DFT results

We ran PBE+D3(BJ) on BeSnS2 (#8) and found that its average of the 3 shortest interatomic distances from the Be site is 2.088 angstrom.
We ran PBE on Mg2ScVO6 (Cc) and found that its average of the 4 shortest interatomic distances from the Sc site is 2.018 angstrom.
When GeZnTe2 (#140) is calculated with PBEsol, the atomic volume is 24.8 Å3/atom.
When AlGa2P2As (#156) (under 4 GPa pressure) is calculated with AM05, the theoretical minimum direct energy gap is 1.694 eV.
We ran PBE on Ti8C5 (R-3m) and found that its DOS near EF (about ±0.4 eV) is 0.492 states/eV per atom.
When ReMoS2Se2 (#160) is calculated with LDA, the DOS near EF (about ±0.2 eV) is 0.538 states/eV per atom.
We ran r²SCAN on SnS (#225) (at the lattice parameters of SnSe) and found that its incompressibility is 37 GPa. In the lab, unstrained SnS (alpha) shows a bulk modulus of 36.6 GPa.
When HfTiSe4 (Pc) is calculated with PBEsol, the theoretical minimum direct energy gap is 0.508 eV.